Computed values

Within DFT-LDA, Br2Zn(1 1 0) in I-42d, No. 122 (6.1 Å film) is found to have an electron affinity of 3.80 eV.
Within r2SCAN meta-GGA, the (100) surface of YScGa in P4/nmm (6.4 Å film) is found to have a mean distance to the nearest neighbour of 2.860 Å, a distance between the film's outermost nuclei of 4.490 Å and a shortest distance between two atoms of 2.759 Å.
BGeNaO4(1 0 0) in I-4, No. 82 (7.2 Å film) was studied in HSEsol+SOC, where its ionization energy equals 6.13 eV.
A sheet of HfS2 in R-3m, No. 166 (2 layers) was studied in rVV10, where its hole mass (harmonic mean over directions) equals 0.265 m_e.
NZr3 in R-3c, No. 167 was studied in DFT (PBEsol) (remark: without LO-TO splitting), where its top optical phonon equals 517 cm-1.
Within DFT (PBEsol), a (100) film of Pt5Sc2Zn (about 8 Å thick (on the ordered crystal's own axes), with Rh for the outermost Pt) is found to have a density of states within about 0.2 eV of the Fermi level of 0.525 states/eV per atom.
Within HSE06 hybrid DFT, rock-salt ORa(1 1 0) (16.0 Å film) is found to have a computed smallest direct gap of 2.393 eV.
Within rev-vdW-DF2, Ta3Nb8 in C2/m is found to have a computed band gap of 0.00 eV.
Within DFT (PBEsol), a neutral Ru vacancy in LiSr3Ru2O9 in P-3 (45-atom cell, from the pure elements) is found to have a defect formation energy of 7.60 eV.
Pt5W(1 0 0) in Cmmm, No. 65 (5.8 Å film) was studied in HSE06 hybrid DFT, where its density of states within about 0.2 eV of the Fermi level equals 0.577 states/eV per atom.
Within OFR2, a neutral In interstitial in CaIn2PbCl6 in R3 (30-atom cell, from the pure elements) (remark: doubtful: it includes the strain energy of another functional's geometry) is found to have a defect formation energy of 1.07 eV.
Within r2SCAN+D3(BJ), In3GaSe4 in Cm is found to have a lattice constant a of 6.842 Å, a lattice constant b of 3.953 Å, a lattice constant c of 16.86 Å, a density of 5.366 g/cm³, a mean distance to the nearest neighbour of 2.599 Å and a mean distance from Se to its 3 nearest neighbours of 2.601 Å.